DD-r2SCANH gives SrSi$_7$P$_{10}$ (#1) a calculated maximum bandgap in the neighbourhood of the Fermi energy of 1.439 eV and a calculated electronic gap between occupied and empty levels of 1.439 eV.
PBEsol predicts that the Ti$_2$TaO$_6$(11-20) surface (#162) (7.4 Å film) has a net magnetization of 0.11 Bohr magnetons per atom.
PBEsol gives Al$_4$NiSc$_2$Ge$_2$ (#139) an electronic DOS in a window of about ±0.2 eV centered on the Fermi energy of 0.346 states/eV per atom, a Hill shear modulus of 61.44 GPa, a Hill Young's modulus E$_H$ of 153.7 GPa, a C$_{11}$ of 190.8 GPa, a C$_{12}$ of 57.29 GPa and a C$_{13}$ of 52.65 GPa.
HSE06 predicts that the SnAuBa(11-20) surface (#187) (12.2 Å film) (remark: doubtful: it includes the strain energy of another functional's geometry) has an E$_{surf}$ of 0.67 J m⁻².
PBEsol+D3(BJ) predicts that the ZnBeTe$_2$(010) surface (#8) (10.3 Å film) has a CBM depth below vacuum of 3.22 eV.
CAM-B3LYP predicts that a neutral Ag interstitial in KAgRuCl6 (P312) (27-atom cell) has a calculated electronic gap between occupied and empty levels of 3.344 eV, a cell spin magnetic moment of 5 Bohr magnetons and a highest spin moment of any atom of 1.540 Bohr magnetons.
r2SCAN+SOC predicts that the neutral $\mathrm{V_{Si}}$ defect (site 2 of 2) in SnGe$_3$Si (#8) (30-atom cell) has an electronic DOS in a window of about ±0.4 eV centered on the Fermi energy of 0.208 states/eV per atom.
HSEsol gives the Cr$_5$V$_4$(110) surface (#139) (12.2 Å film) a work function Φ of 5.02 eV.
HSE06 predicts that the neutral $\mathrm{V_{Ca}}$ defect in Au$_7$Ca (#225) (32-atom cell, Au-rich) (remark: doubtful: it includes the strain energy of another functional's geometry) has an energy of formation of 0.32 eV.
MACE-MPA-0 (machine-learned potential) gives TiCoIr (Imma) a ΔH$_f$ of -0.47 eV atom⁻¹.
r²SCAN gives the $\mathrm{Cd_{Zn}}$ defect in ZnLa$_2$BaO$_5$ (#140) (1 in 4) a ΔE$_{sub}$ of 1.61 eV.
HISS+SOC gives the (100) surface of In2AlPSb2 (I-4m2) (4.4 Å film) a calculated minimum direct band gap of 1.714 eV.
PBEsol gives the Pd$_2$MgCa$_2$(100) surface (#71) (8.6 Å film) an electronic DOS in a window of about ±0.2 eV centered on the Fermi energy of 0.511 states/eV per atom.
r2SCAN+SOC gives the Ag$_3$Te(10-10) surface (#194) (10.7 Å film) (remark: doubtful: it includes the strain energy of another functional's geometry) an E$_{surf}$ of 0.25 J m⁻².
SevenNet-l3i5 (machine-learned potential) predicts that the CoIr$_4$(110) surface (#87) (12.6 Å film) has an E$_{surf}$ of 3.19 J m⁻².
r2SCAN+D3(BJ)-ATM predicts that the $\mathrm{F_{O}}$ defect (site 2 of 2) in MoV$_2$TaO$_6$ (#1) (1 in 18) (remark: doubtful: it includes the strain energy of another functional's geometry) has a ΔE$_{sub}$ of 1.45 eV.
rMS-RPBEl predicts that Au$_3$AgGeSb$_3$ (#221) (remark: doubtful: it includes the strain energy of another functional's geometry) has a ΔH$_f$ of 0.01 eV atom⁻¹.
PBEsol predicts that a neutral Ca vacancy (13-fold site) in Ca3Mg4Ge4 (C2/m) (33-atom cell) has an electronic DOS in a window of about ±0.4 eV centered on the Fermi energy of 0.217 states/eV per atom.
PBEsol gives the AlCr$_4$Nb$_5$(101) surface (#123) (12.2 Å film) an electronic DOS in a window of about ±0.2 eV centered on the Fermi energy of 0.960 states/eV per atom, a near-E$_F$ spin polarization of -1.07 % and a highest spin moment of any atom of 2.660 Bohr magnetons.
r2SCAN+SOC predicts that Hf$_2$Sr$_2$PbBaS$_8$ (#38) (remark: doubtful: it includes the strain energy of another functional's geometry) has a mixing energy relative to BaSrHfS$_4$ and PbSrHfS$_4$ in the Cmmm structure of -4.932 meV/atom.
HSE12 predicts that Bi$_8$In$_7$Hf (#5) (far pair) has an electronic DOS in a window of about ±0.4 eV centered on the Fermi energy of 0.382 states/eV per atom.
HSE06 predicts that Sn$_5$PbSe$_5$S (#8) (remark: doubtful: it includes the strain energy of another functional's geometry) has a mixing energy relative to PbSn$_5$Se$_6$ and PbSn$_5$S$_6$ in the C2/m structure of 2.288 meV/atom.
rVV10 gives a free-standing 2D crystal of Ga$_2$TeS (#186) (1 layer) a cleavage energy E$_{cl}$ of 0.33 J m⁻².
HSE06 gives the MnBa$_2$B$_2$O$_6$(010) surface (#12) (8.0 Å film) (remark: not the ground state) an average nearest-neighbor distance of 1.656 Å, a slab thickness between the outermost nuclei of 7.644 Å and a minimum interatomic distance of 1.345 Å.
r²SCAN predicts that the CuPt$_2$W(110) surface (#123) (5.9 Å film) has an average nearest-neighbor distance of 2.659 Å, a slab thickness between the outermost nuclei of 4.003 Å and a minimum interatomic distance of 2.626 Å.
PBEsol predicts that GaAlMgSe$_2$Te$_2$ (#5) has a ΔH$_f$ of -0.66 eV atom⁻¹.
rev-vdW-DF2 gives a free-standing 2D crystal of Ga$_2$In$_2$S$_3$Se (#8) (1 layer) (remark: doubtful) a CBM depth below vacuum of 4.63 eV.
optB88-vdW predicts that the Pd$_2$Nb(110) surface (#139) (7.1 Å film) (remark: doubtful: it includes the strain energy of another functional's geometry) has an E$_{surf}$ of 1.87 J m⁻².
PBEsol+DMFT gives the MnLa$_2$MgO$_6$(11-20) surface (#148) (5.5 Å film) a maximum PM-phase persistent d-shell moment of 2.877 Bohr magnetons and an instantaneous d-shell moment (maximum over sites) of 3.088 Bohr magnetons.
HSE06 predicts that the Au$_5$ScY$_4$(110) surface (#123) (9.9 Å film) has a work function Φ of 3.40 eV.
HSE06 predicts that a film, in (11-20) orientation, of Cu$_3$Sr (about 10 Å thick, with Zn for the outermost Cu) (remark: doubtful) has an electronic DOS in a window of about ±0.2 eV centered on the Fermi energy of 0.335 states/eV per atom.
r²SCAN predicts that the $\mathrm{Nb_{Bi}}$ defect in Bi$_2$Si$_3$O$_9$ (#176) (1 in 4) has a cell spin magnetic moment of 1.998 Bohr magnetons and a highest spin moment of any atom of 1.448 Bohr magnetons.